RPBE on r2SCAN geometries predicts that Sb solute in ZrN [No. 225] (rich limits from the elemental reference phases or the onset of spontaneous vacancy formation, neglecting secondary compound phases) (remark: the same calculation in r2SCAN missed its lab check) has an equilibrium E<sub>a</sub> for Zr-vacancy-assisted diffusion from the ground-state site, Zr-rich of 5.61 eV, an equilibrium E<sub>a</sub> for N-vacancy-assisted diffusion from the ground-state site, Zr-rich of 2.66 eV, an equilibrium E<sub>a</sub> for Zr-vacancy-assisted diffusion from the ground-state site, N-rich of 3.40 eV and an equilibrium E<sub>a</sub> for N-vacancy-assisted diffusion from the ground-state site, N-rich of 8.33 eV.